Computed values

According to optPBE-vdW, Ta₂Nb₃Te₄ (space group Cm) has a density of states within about 0.2 eV of the Fermi level of 0.582 states/eV per atom.